According to r²SCAN on r²SCAN+rVV10 geometries, a Ta atom (bonded to 5 N, and to O of the surface) of intact adsorbed Ta(NMe2)5 on OH-terminated amorphous HfO$_2$ (6.7 OH nm⁻²) (adsorption density 0.84 nm⁻²) (remark: one small patch, and a learned potential made the glass; a bond of the surface opens) has a Bader charge of Ta (ground state) of 2.67 e, a Bader charge of Ta (with the core hole, counting its charge) of 2.38 e and an adsorbate's gain of Bader electrons with the core hole (which overstates the charge transfer) of 0.20.
According to r²SCAN on r²SCAN+rVV10 geometries, a surface Ta atom (bonded to 10 Ta, and to Cl of the adsorbate; level with the adsorbate-free surface's top heavy atom; one of 4 alike) beside the adsorbed product of the step BCl3 → BCl2* + Cl* on bare Ta(110) (coverage 0.81 per nm²) (remark: the product may have lower forms) has a Bader charge of Ta (ground state) of 0.04 e, a Bader charge of Ta (with the core hole, counting its charge) of -0.63 e and a range of the initial-state Ta 4f7/2 shifts over the like atoms (highest less lowest) of 0.09 eV.